Task: estimate the PBEsol on HSE06 geometries result for the (Hf_Al + Ge_Al) complex in wurtzite aluminum nitride (charge +1, spin 1/2, about C1 symmetry, nucleus: Al with 4 N at 1.88 to 1.90 Å, 5.3 Å from the atom with the most spin) (remark: this charge is never the stable one; the isotropic part lacks core polarization).
Answer: ²⁷Al isotropic hyperfine coupling constant 21.1 MHz and ²⁷Al anisotropic hyperfine constant b (A∥ = a + 2b) 0.88 MHz

Task: estimate the HSE06 result for a Tc_Al center in alpha-alumina (R-3c, #167) (charge +1, spin 3/2, about C3 symmetry, nucleus: Al with 6 O at 1.85 to 1.97 Å, 3.3 Å from the atom with the most spin, mean of 3 alike) (remark: the isotropic part lacks core polarization).
Answer: ²⁷Al isotropic hyperfine coupling constant 4.35 MHz and ²⁷Al anisotropic hyperfine constant b (A∥ = a + 2b) 0.78 MHz